DFT results

Calculations on Sc4ZrN5 (I4/m) (spin-orbit: if heavy) with phonons alone in r2SCAN, at 300 K yield a ρph(300 K) of 11.82 micro-ohm cm and an electron mean free path λ at 300 K (r2SCAN, with any SOC correction) of 17.2 nm.